GGA-PBEsol run on tetragonal ZrMoCN (P4/mmm) finished: near-Fermi-level density of states (DOS, window half-width ≈ 0.2 eV) = 0.463 states/eV per atom, Fermi velocity averaged over the Fermi surface = 5.967 10⁵ m/s, G_VRH = 176.6 GPa, E_Hill = 442.6 GPa, single-crystal elastic constant C11 = 587.6 GPa, single-crystal elastic constant C12 = 268.5 GPa
GGA-PBE run on hexagonal NiRu₅ (P-6m2) finished: near-Fermi-level density of states (DOS, window half-width ≈ 0.2 eV) = 1.002 states/eV per atom, unscreened plasma energy averaged over polarisation directions = 6.857 eV, in-plane Drude plasma frequency = 7.348 eV, ħω_p,c = 5.751 eV, direction-averaged ρλ = 5.618 10⁻¹⁶ Ω m², ab-plane ρ × λ = 5.013 10⁻¹⁶ Ω m²
GGA-PBE run on A15 IrMo₃ finished: near-Fermi-level density of states (DOS, window half-width ≈ 0.2 eV) = 1.173 states/eV per atom
AM05 run on monoclinic Pt₅Mo (Cm), +1% equibiaxial strain in (001) finished: near-Fermi-level density of states (DOS, window half-width ≈ 0.2 eV) = 0.961 states/eV per atom
LDA run on tetragonal Pt₂ThSi₂ (I4/mmm), -1.2% equibiaxial strain in (100) finished: near-Fermi-level density of states (DOS, window half-width ≈ 0.2 eV) = 0.477 states/eV per atom
GGA-PBE run on hexagonal AlTa (P-6m2) finished: near-Fermi-level density of states (DOS, window half-width ≈ 0.2 eV) = 0.481 states/eV per atom
r²SCAN run on MoZrS4 (Cmmm), at 3 GPa finished: near-Fermi-level density of states (DOS, window half-width ≈ 0.2 eV) = 0.727 states/eV per atom
r²SCAN run on 1T-CrSe₂ finished: near-Fermi-level density of states (DOS, window half-width ≈ 0.2 eV) = 0.504 states/eV per atom, Fermi velocity averaged over the Fermi surface = 4.577 10⁵ m/s, spin polarization around the Fermi energy = 50.82 %, maximum local spin moment = 2.698 μB
GGA-PBE run on trigonal Hg₂F (P-3m1), cell parameters taken from Ag₂F finished: near-Fermi-level density of states (DOS, window half-width ≈ 0.2 eV) = 0.311 states/eV per atom, Fermi velocity averaged over the Fermi surface = 6.970 10⁵ m/s
GGA-PBE run on orthorhombic NiPdPtFe (Pmmm), -2.4% equibiaxial strain in (010) finished: near-Fermi-level density of states (DOS, window half-width ≈ 0.2 eV) = 0.867 states/eV per atom, Fermi velocity averaged over the Fermi surface = 3.149 10⁵ m/s, spin polarization around the Fermi energy = -55.60 %, maximum local spin moment = 3.135 μB, strain energy = 14.08 meV per atom, mean biaxial stress (tension positive) = -7.091 GPa
PBE+D3(BJ) run on 3R beta-In₂Se₃ (remark: doubtful) finished: near-Fermi-level density of states (DOS, window half-width ≈ 0.2 eV) = 0.104 states/eV per atom
r²SCAN run on monoclinic Sn₂Ag₃In₂ (C2/m) finished: near-Fermi-level density of states (DOS, window half-width ≈ 0.2 eV) = 0.317 states/eV per atom
GGA-PBE run on rhombohedral GeSb₂Te₄ (R-3m) (remark: doubtful) finished: near-Fermi-level density of states (DOS, window half-width ≈ 0.2 eV) = 0.322 states/eV per atom
WC run on tetragonal NiCu₃ (I4/mmm), ε_[100] = -1%, uniaxial (remark: doubtful: the average over energy may be far from the value at the Fermi level itself, and can even change the other way) finished: near-Fermi-level density of states (DOS, window half-width ≈ 0.2 eV) = 0.475 states/eV per atom
GGA-PBEsol run on orthorhombic TiHfN (Pmn2₁), +2.4% equibiaxial strain in (010) finished: near-Fermi-level density of states (DOS, window half-width ≈ 0.2 eV) = 0.485 states/eV per atom, strain energy = 11.73 meV per atom, mean biaxial stress (tension positive) = 5.847 GPa
revPBE run on cubic CaSi (Fm-3m) finished: near-Fermi-level density of states (DOS, window half-width ≈ 0.2 eV) = 1.964 states/eV per atom, Fermi velocity averaged over the Fermi surface = 2.987 10⁵ m/s